According to r2SCAN meta-GGA, TiZr₃SbTe₃ [P6̄m2, no. 187] has a shear modulus of 64 GPa and a Young's modulus of 155 GPa.